Task: estimate the r2SCAN result for MgGa2GeN4 [No. 31].
Answer: computed E_P at the smallest direct gap 3.88 eV

Q: What does r2SCAN give for CuIn2PS2 [I-4m2]?
A: The computed E_P at the smallest direct gap is 1.36 eV.

Task: estimate the r2SCAN result for In5Se5Br [No. 31].
Answer: computed E_P at the smallest direct gap 0.32 eV

Q: What does r2SCAN give for Cd3Te2S [No. 156]?
A: The computed E_P at the smallest direct gap is 2.35 eV.

Task: estimate the r2SCAN result for Ba2HfTiO6 [No. 123] (gap: HSE06, wavelength: 193, thickness: 500).
Answer: computed E_P at the smallest direct gap 0.00 eV

Q: What does r²SCAN+rVV10 give for Mg2ZnS3 [Cmc21]?
A: The computed E_P at the smallest direct gap is 3.97 eV.

Task: estimate the r²SCAN+rVV10 result for BeAl2SiN4 [No. 121].
Answer: computed E_P at the smallest direct gap 0.00 eV

Task: estimate the r2SCAN result for Th3N4 [No. 166].
Answer: computed E_P at the smallest direct gap 0.04 eV

Task: estimate the r2SCAN result for Cu2MoO5 [No. 12].
Answer: computed E_P at the smallest direct gap 0.04 eV

Task: estimate the r²SCAN+rVV10 result for Rb2AgRhCl6 [No. 164].
Answer: computed E_P at the smallest direct gap 0.00 eV

Task: estimate the r²SCAN+rVV10 result for wurtzite-stannite Cu2ZnSiSe4.
Answer: computed E_P at the smallest direct gap 1.31 eV

Q: What does r2SCAN give for Cu2BeGeTe4 [No. 82]?
A: The computed E_P at the smallest direct gap is 1.71 eV.